First-principles data

- TlIn2UI6 (R3): r2SCAN+U electron mass (in the ab plane) 1.7 m_e, electron mass (along c) 1.1 m_e
- InAu4Sb (P2/c): r2SCAN colour CIELAB (L*) 88, colour CIELAB (a*) -1, colour CIELAB (b*) 7, colour CIELAB (C*) 7
- RuCu2Pb2Sr2O8Cl (P4/mmm): r2SCAN+U energy above hull 20 meV/atom, density 7.07 g/cm³, formation energy with spin-orbit coupling -1.671 eV/atom
- W2Ta (P-3m1): r2SCAN nearest neighbours (W–W) 2.76 Å, nearest neighbours (Ta–W) 2.78 Å
- Sr2Pt8P (Amm2): r2SCAN states at the Fermi level 0.40 per eV per atom
- Mn2MgCsI8 (R-3): r2SCAN+U+rVV10 mean Bader charge (Cs) 0.85 e, mean Bader charge (Mg) 1.68 e, mean Bader charge (Mn) 1.16 e, mean Bader charge (I) -0.61 e
- CdKAsO4 (R-3): r2SCAN nearest neighbours (As–O) 1.67 Å, nearest neighbours (Cd–O) 2.26 Å, nearest neighbours (K–O) 2.60 Å
- K2Fe(SO4)F3 (Pbcn): HSE06 sizes of the largest moments within atomic spheres (Fe) 4.05 μB, sizes of the largest moments within atomic spheres (F) 0.12 μB
- ReUB4 (Cmmm): r2SCAN states at Fermi level with spin-orbit coupling 0.45 per eV per atom
- Pd3RhY4 (Pmm2): r2SCAN interband ε2 (0.5 eV) 30, interband ε2 (0.75 eV) 25, interband ε2 (1 eV) 21, interband ε2 (1.25 eV) 22, interband ε2 (1.5 eV) 23, interband ε2 (2 eV) 16
- GaNaSeS (Cc): r2SCAN+rVV10 shifted to the HSE06 gap refractive index at long wavelengths 2.22, electronic permittivity 4.92, refractive index at 589 nm 2.33, birefringence at long wavelengths 0.127, birefringence at 589 nm 0.137, Abbe number 15
- Sn3AuY3 (C2/m): r2SCAN electrons per atom (filled shells, Sn 5p) 3.0, band centre from the Fermi level (filled shells, Sn 5p) -2.72 eV
- ZnTlBr3 (P1): r2SCAN+rVV10 calculated least direct gap 3.95 eV, calculated band gap with spin-orbit coupling 3.44 eV
- VNi2PdPt (P21/m): r2SCAN mean interband ε2 from 800 to 2500 nm 73
- Zn3V2Y4C3 (C2/c): r2SCAN resistivity times mean free path along worst axis 55.1 ×10⁻¹⁶ Ω m²
- Cs3ClF2 (P-3m1): r2SCAN+rVV10 mean Bader charge (Cs) 0.87 e, mean Bader charge (Cl) -0.84 e, mean Bader charge (F) -0.89 e
- UAgLi2Br8 (P-1): r2SCAN+U mean electron effective mass 8.70 electron masses
- SnRh3Mg3 (R-3m): r2SCAN formation energy -0.6 eV per atom
- NiRa2N2 (I4/mmm): r2SCAN electrons per atom (filled shells, Ni 3d) 8.4, band centre from the valence band top (filled shells, Ni 3d) -1.96 eV, electrons per atom (filled shells, N 2p) 4.6, band centre from the valence band top (filled shells, N 2p) -1.74 eV
- ZnAg2Pd2 (I4/mmm): r2SCAN calculated band gap 0.0 eV
- Sn2La2Ca (P4/mbm): r2SCAN states at the Fermi level 0.41 per eV per atom
- PtNi2Mn (P4/mmm): r2SCAN absorption of a small sphere in water (400 to 700 nm) 11 μm²/μm³, absorption of a small sphere in water (700 to 1350 nm) 5.4 μm²/μm³
- TaOs3Be8 (P3m1): r2SCAN mean interband ε2 from 800 to 2500 nm 37
- AuPd2Mg3La3 (P-62m): r2SCAN formation energy -0.7 eV per atom
- FeCmO3 (Pnma): r2SCAN+U electron density of states mass 7.1 m_e, effective density of conduction states at 300 K 4.7e+20 per cm³, distance to the next conduction band of its spin 0.00 eV, hole mass 5.4 m_e, hole density of states mass 10 m_e, effective density of valence states at 300 K 7.9e+20 per cm³
- ordered Mg0.5Zn4.5Ag (R-3m): r2SCAN bulk modulus 91 GPa
- Y3BiP2 (P-3m1): r2SCAN+rVV10 interband ε2 (0.5 eV) 16, interband ε2 (0.75 eV) 7.8, interband ε2 (1 eV) 6.0, interband ε2 (1.25 eV) 7.6, interband ε2 (1.5 eV) 7.9, interband ε2 (2 eV) 12
- Ni2CoHf3 (P4/mmm): r2SCAN states at Fermi level with spin-orbit coupling 0.59 per eV per atom, cohesive energy with spin-orbit coupling 5.70 eV/atom
- MnYC2 (Amm2): r2SCAN net magnetic moment 0.6 μB per atom
- EuPd2Si2 (I4/mmm), 151Eu Mössbauer spectrum: r2SCAN isomer shift against EuF3 (Eu) -7.3 mm/s, quadrupole coupling (Eu) -1.62 mm/s, field gradient Vzz (Eu) -1.29 ×10²¹ V/m², field gradient's asymmetry (Eu) 0.01
- MgS2 (Pa-3): r2SCAN + spin-orbit coupling valence spin splitting 0.00 meV, valence spin splitting coefficient α 0.00 eV Å, conduction spin splitting 0.00 meV, conduction spin splitting coefficient α 0.00 eV Å
- AlPdNi4As (P4/mmm): r2SCAN mean Bader charge (Ni) -0.15 e, mean Bader charge (Pd) -1.05 e, mean Bader charge (Al) 1.90 e, mean Bader charge (As) -0.24 e